Formula & Space group & Case & Functional & Remark & Result \\
\hline
amorphous In-Zn-O with In:Zn = 2:1 & - & Zn atom (bonded to 5 O at 1.99 to 2.22 Å), defect-free, quenched sample 1 & r2SCAN with semicore states & such values missed their lab check; a learned potential made the glass & nuclear quadrupole coupling constant C_Q of ⁶⁷Zn 10.5 MHz \\
Ru monomer at a triangular-microfacet B step of Ru(0001) with every third edge atom replaced by Co & - & - & transition-state theory on r2SCAN+rVV10 with PBEsol's prefactor & this method missed its lab check on barriers; the program warned about an electronic state; functionals disagree on its spin; the added element's arrangement is assumed & terrace diffusion hop rate per path at 25 °C 300 s⁻¹; terrace diffusion hop rate per path at 100 °C 32000 s⁻¹; terrace diffusion hop rate per path at 250 °C 6.4e+06 s⁻¹; terrace diffusion hop rate per path at 400 °C 1.2e+08 s⁻¹ \\
hydroxylated m-ZrO2(-111) slab with 4.5 bridge-bonded OH per nm² of surface & - & Si atom (in C3H7Cl2Si; bonded to C and 2 Cl, and to 2 O of the surface) of reacted Si(nPr)Cl3 (split into C3H7Cl2Si (on O and Zr) and Cl (on Zr)), coverage 0.75 per nm² & r2SCAN on r2SCAN+rVV10 geometries & other products may be lower & net Bader charge of the silicon atom in the ground state 2.94 e; Q_Bader of Si (final state, incl. core-hole charge) 2.36 e; ΔN_Bader of the adsorbate (core-hole state minus ground state, overestimates charge transfer) 0.42 \\
substitutional Al on the Hf site with a paired O vacancy at the 180° domain boundary on the (010) plane in polar Pca2₁ HfO2 & - & with the tetragonal pattern reversed and the polar layers in register, which is locally Pbca, charge +1, defect at (0, 0, 0) and (0.25, -0.25, 0.25) of the non-polar parent's cell, 3-fold O site, one defect per 53 Å² of wall, wall moving with oxygen crossing the cation plane & r2SCAN+rVV10 & not checked against measurements; uncorrected for its images' field, which can attract the wall & barrier to the wall stepping through the defect in the more favourable direction 0.978 eV; ΔE‡ of the domain-wall step through the defect, harder direction 1.079 eV; overall barrier to wall passage through the defect, lower-barrier direction 1.141 eV; overall migration barrier of the domain wall past the defect in the harder direction 1.142 eV \\
AlN(0001) fully covered by NH2 and NH3 in a 3:1 ratio, one per top Al site & - & reaction Ru(PhEt)(Et-chd) → Ru(PhEt)* + Et-chd (Ru(PhEt)(Et-chd) = (1-ethyl-1,4-cyclohexadiene)(ethylbenzene)ruthenium), 1.00 nm² cell & HSE06-D3(BJ)//r2SCAN+rVV10 & not checked against measurements; the polar slab has an unscreened field; the product isn't quite the equation's & reaction energy to the fully separated products, referenced to the separated reactants 1.40 eV \\
amorphous InGaZnO4 quenched at 270 K/ps & - & O atom (bonded to 1 In, 1 Ga and 1 Zn; 3.63 Å from the defect) at interstitial H (charge -1; as a hydroxyl; nearest metals Zn at 2.5 Å, Ga at 2.8 Å, In at 2.9 Å, Zn at 3.0 Å and Ga at 3.1 Å) & DFT (r2SCAN) & not checked against measurements; a learned potential made the glass; metals trap two of the electrons, and in HSE06 such forms are almost never as stable as charge +1; includes a lasting rearrangement of the glass; without the cell's charged background, about 0.2 eV higher per unit of positive charge; with the core hole its sign may differ & O 1s binding energy shift in the initial-state approximation, relative to the O mean in the pristine film -0.12 eV; O 1s binding energy shift in the initial-state approximation, relative to the same atom without the defect -0.04 eV \\
Si(111), with one H on each top Si atom & - & etch step (*Si)GeH(OH)2 + H2O(g) → *SiH + GeH(OH)3(g) (H2O breaking the last Ge-Si back bond), 1.15 nm² cell & ωB97M-V//r2SCAN+rVV10 with a CCSD(T) cluster correction & r2SCAN+rVV10 missed its lab check on barriers & Ea from the adsorbed state 1.98 eV; apparent activation barrier relative to the separated reactants 1.61 eV; barrier for the reverse step, starting from the adsorbed products 1.74 eV \\
interstitial B at the (101) twin boundary in MnP-type NiSi & - & 0.99 solute atoms per nm² & RPBE & not checked against measurements; a lower structure may exist & ΔE_seg, most stable site, referenced to the like site in bulk NiSi (negative for binding) -1.91 eV \\
amorphous indium gallium zinc oxide with an atomic ratio of In:Ga:Zn = 2:1:1 & - & O atom (bonded to 1 In, 2 Ga and 1 Zn; 3.51 Å from the defect) at interstitial H (charge +1; as a hydroxyl; nearest metals In at 2.6 Å, In at 2.7 Å, In at 2.7 Å, Zn at 2.8 Å and Ga at 3.2 Å) & DFT (r2SCAN) & such values missed their lab check; a learned potential made the glass; the sign means little, as η is near 1 & C_Q(¹⁷O) 2.58 MHz; ηQ 0.92 \\
amorphous SiO2 with 4.1 OH per nm² & - & reaction O-H* + RuO4 → O-RuO3(OH)* at a full inhibitor layer of methanesulfonic acid (bound by MeSO3H + OH* → CH3SO3* + H2O; 3.4 per nm²), less one molecule per cell,, 1.45 nm² cell, gas at 10 Pa & transition-state theory on optB88-vdW//r2SCAN+rVV10 & not checked against measurements; one patch of a glass that a learned potential made; the slab has a lower form; with estimated vibrations & common logarithm of the forward reaction rate coefficient (per second, from the adsorbed state) at 250 °C -1.1 \\
H-terminated Si0.5Ge0.5(100)-(2×1) surface with one H per dimer atom & - & etch step (*Ge)2GeF2 + HF(g) + H2O(g) → (*Ge)GeF3 + *GeH + H2O(g) (HF breaking the Ge-Ge back bond, with H2O as the proton's relay; once the site has reacted with 1 HF), 1.22 nm² cell & r2SCAN+rVV10 & one random arrangement of the alloy & germanium-fluorine distance in the transition-state geometry, for the bond that forms 1.76 angstrom; oxygen-hydrogen distance in the transition-state geometry, for the bond that forms 0.97 angstrom; germanium-hydrogen distance in the transition-state geometry, for the bond that forms 1.96 angstrom; F-H separation at the saddle point (bond broken in the reaction) 2.60 angstrom; O-H separation at the saddle point (bond broken in the reaction) 1.15 angstrom; Ge-Ge distance at the transition state, a bond that the reaction breaks 3.25 angstrom \\
a Si dangling bond (backed by three C) near the interface of SiO2 on the polar faces of 4H-SiC & - & 0.8 Å into the 4H-SiC from interface 1, the Si face, (0001), of 4H-SiC against SiO2, total charge +1, reaction: Si-H + H in a bond of the channel → bare Si + H2 & hybrid DFT (HSE06) & one path at one site in one model; the H2 is bound to the site; an end point may not be fully relaxed; this method missed its lab check & activation energy of the forward reaction 0.52 eV; reverse energy barrier 0.92 eV; reaction energy (negative = exothermic) -0.40 eV \\
beta-Si3N4 & P63/m & Mn on Si's site, charge -1, spin 2, about Cs symmetry, nucleus: Si with 4 N at 1.69 to 1.74 Å, 3.04 Å from the atom with the most spin & DD-PBE0 on HSE06 geometries & - & Voronoi atomic spin population ρ 0.013 electrons \\
zinc-blende silicon carbide & - & La atom occupying a Si lattice site, neutral, 1 unpaired electron, 1e20 defects/cm³ & HSE06 (partly with r2SCAN force constants) + T-matrix and Boltzmann transport & the same calculation in r2SCAN missed its lab check; leaves out scattering by the defect's spin or reorientation; may not be converged in the phonon mesh; from a small supercell, whose images affect the defect strongly & relative lowering of the 300 K lattice thermal conductivity 71 %; thermal resistivity increment ΔW (300 K) 4.5 m K/kW \\
a single Ru adatom at an A step (with a square microfacet) of Ag(111) & - & - & transition-state theory on r2SCAN+rVV10 & this method missed its lab check on barriers; the adatom is metastable, as it's lower once it enters or rearranges the surface; the prefactor is assumed, and may be tenfold off; only a scale, as the barrier is under 3 kT & push-out rate per path for descending the step at 250 °C 5.3e+10 s⁻¹; push-out rate per path for descending the step at 400 °C 1e+11 s⁻¹ \\
amorphous In-Ga-Zn oxide (In:Ga:Zn = 10:1:1) & - & O atom (bonded to 4 In at 2.15 to 2.38 Å), defect-free, quenched sample 2 & LAK on r2SCAN geometries & such values missed their lab check; a learned potential made the glass & C_Q(¹⁷O) 2.57 MHz \\